Simulation summary

D03 GaFe3, As_Fe center (next to 4 Fe and 4 Ga), 1/24 substitution | DFT (r2SCAN) | density of states within about 0.4 eV of the Fermi energy: 0.659 states/eV per atom | degree of spin polarisation around EF: -52.67 % | maximum spin magnetic moment on a single atom: 2.761 μ_B
orthorhombic Sn4Si2Ge5N [Amm2, No. 38], widely separated impurity pair | HSE12 | density of states within about 0.4 eV of the Fermi energy: 0.066 states/eV per atom
cubic NbBaO3, N_O center, 1/24 substitution | DFT (LDA) | density of states within about 0.4 eV of the Fermi energy: 0.257 states/eV per atom
Zr5Ga2Sb [Fmmm] | vdW-DF2 | density of states within about 0.4 eV of the Fermi energy: 1.157 states/eV per atom
hexagonal Y5Ge3O [P63/mcm, No. 193], S_O center, 1/4 substitution | DFT-PBEsol | density of states within about 0.4 eV of the Fermi energy: 0.438 states/eV per atom
trigonal Al3Ni2IrY3 [P31m, No. 157] | DFT-PBEsol | density of states within about 0.4 eV of the Fermi energy: 0.759 states/eV per atom
monoclinic Ta2TiZrSi8 [C2, No. 5], Nb_Ta center, 1/6 substitution | WC | density of states within about 0.4 eV of the Fermi energy: 0.418 states/eV per atom
NpCo2Si2 [I4/mmm], As substituting for Si, 1 in 10 | DFT-PBEsol (remark: not the ground state) | density of states within about 0.4 eV of the Fermi energy: 1.678 states/eV per atom | degree of spin polarisation around EF: 60.98 % | total magnetic moment per cell: 19.08 μ_B | maximum spin magnetic moment on a single atom: 3.159 μ_B
Sc4WRu5 [P4/mmm] | r²SCAN-L | density of states within about 0.4 eV of the Fermi energy: 0.641 states/eV per atom
rhombohedral Fe7V6 [R-3m, No. 166] | DFT-PBEsol (remark: doubtful) | density of states within about 0.4 eV of the Fermi energy: 1.348 states/eV per atom | degree of spin polarisation around EF: -3.22 % | GH: 118.0 GPa | Young's modulus E in the Hill approximation: 304.3 GPa | second-order elastic constant C11: 441.4 GPa | second-order elastic constant C12: 174.2 GPa
Ta2NbN3 [P63/mmc], neutral O interstitial, 48-atom cell | DFT (r2SCAN) | density of states within about 0.4 eV of the Fermi energy: 0.263 states/eV per atom
cubic Zn4ScCa [F-43m, No. 216], Ag_Zn center, 1/16 substitution | DFT-PBEsol | density of states within about 0.4 eV of the Fermi energy: 0.576 states/eV per atom
rhombohedral BiSn4Te5 [R-3m, No. 166], neutral Bi_Te center (site 1 of 3), supercell of 30 atoms | SOGGA11 | density of states within about 0.4 eV of the Fermi energy: 0.372 states/eV per atom
orthorhombic W2Nb2Ge3Si5 [Pmm2, No. 25], As_Ge center (site 2 of 3), 1/6 substitution | rSCAN | density of states within about 0.4 eV of the Fermi energy: 0.260 states/eV per atom
tetragonal CuAu2Pd5 [I4/mmm, No. 139], Pt_Pd center (next to 4 Au and 8 Pd), 1/20 substitution | TM | density of states within about 0.4 eV of the Fermi energy: 1.057 states/eV per atom
tetragonal InZr6Hf [P4/mmm, No. 123], neutral Hf_i center, supercell of 32 atoms | SG4 | density of states within about 0.4 eV of the Fermi energy: 1.149 states/eV per atom
V2GaC [P63/mmc], Ta substituting for V, 25% Ta | vdW-DF-cx | density of states within about 0.4 eV of the Fermi energy: 0.540 states/eV per atom
trigonal Fe2YBa3O9 [P-3m1, No. 164] | vdW-DF-cx | density of states within about 0.4 eV of the Fermi energy: 0.335 states/eV per atom | degree of spin polarisation around EF: -25.61 % | maximum spin magnetic moment on a single atom: 2.319 μ_B
tetragonal NiCrSrP2 [I-4m2, No. 119], neutral V_Sr center, supercell of 25 atoms | OFR2 | density of states within about 0.4 eV of the Fermi energy: 0.464 states/eV per atom | degree of spin polarisation around EF: 2.87 % | total magnetic moment per cell: 6.964 μ_B | maximum spin magnetic moment on a single atom: 1.755 μ_B
6R-TaSe2, As_Se center (site 1 of 4), 1/16 substitution | HISS (remark: doubtful: the cells may differ in a second way, such as a distortion that only some of them made, so their differences needn't come from the stated change) | density of states within about 0.4 eV of the Fermi energy: 0.380 states/eV per atom
Be2SnPbSb4 [I-4] | vdW-DF2 | density of states within about 0.4 eV of the Fermi energy: 0.186 states/eV per atom | ΔE_mix vs. I-42d BeSnSb2 and I-42d BePbSb2: 1.780 meV atom⁻¹
MoIr4Cu3Al4 [C2] | DFT-PBEsol | density of states within about 0.4 eV of the Fermi energy: 0.488 states/eV per atom
triclinic Sn2GeSi2 [P-1, No. 2], In_Ge center, 1/6 substitution | DFT-PBEsol | density of states within about 0.4 eV of the Fermi energy: 0.149 states/eV per atom
monoclinic Al4PtCa [P21/m, No. 11], In_Al center (4-fold site), 1/16 substitution | r²SCAN+SOC | density of states within about 0.4 eV of the Fermi energy: 0.301 states/eV per atom
Ir4CuPd3 [C222] | DFT (r2SCAN) | density of states within about 0.4 eV of the Fermi energy: 0.958 states/eV per atom | GH: 117.6 GPa | Young's modulus E in the Hill approximation: 309.2 GPa | ΔE_mix vs. I41/amd IrCu and I41/amd IrPd: -13.99 meV atom⁻¹ | VRH Poisson's ratio: 0.315 | polycrystalline longitudinal elastic wave velocity vl: 5.061 km s⁻¹
In3AlAsSb3 [P3m1], S substituting for As, 1 in 4 | DFT (r2SCAN) | density of states within about 0.4 eV of the Fermi energy: 0.099 states/eV per atom
CoPd3 [P4/mmm] | HSE12s | density of states within about 0.4 eV of the Fermi energy: 0.295 states/eV per atom | degree of spin polarisation around EF: -26.37 % | maximum spin magnetic moment on a single atom: 2.587 μ_B [observed: CoPd3 (phase not stated): ordered moment = 2 μB (for Co, neutron diffraction)]
orthorhombic AlAu4Pd [Amm2, No. 38], Cd_Pd center, 1/6 substitution | DFT (LDA) | density of states within about 0.4 eV of the Fermi energy: 0.339 states/eV per atom
monoclinic Ag2Pt [P2/m, No. 10] | WC | density of states within about 0.4 eV of the Fermi energy: 0.421 states/eV per atom
K2NbSnO6 [Fm-3m], neutral Nb-on-Sn antisite, 40-atom cell | WC | density of states within about 0.4 eV of the Fermi energy: 0.422 states/eV per atom
tetragonal Cu2Pd [I4/mmm, No. 139], neutral Cu_Pd center, supercell of 27 atoms | DFT-PBEsol | density of states within about 0.4 eV of the Fermi energy: 0.308 states/eV per atom
B2 InRh, Nb_Rh center, 1/16 substitution | DFT-PBEsol | density of states within about 0.4 eV of the Fermi energy: 0.511 states/eV per atom